α-cristobalite SiO2(101) with 4.9 single silanols per nm², etch step (*O)3Si(NH2) + HF(g) + H2O(g) → (*O)3SiF + H2O(g) + NH3(g) (HF replacing NH2, with H2O as the proton's relay), 1.63 nm² cell
functional: HSE06-D3(BJ)//r2SCAN+rVV10
remark: r2SCAN+rVV10 missed its lab check on barriers; a higher saddle may lie on the way; a proton is already shared or passed in the adsorbed state; other bonds change too
E(TS) − E(adsorbed reactants): 0.87 eV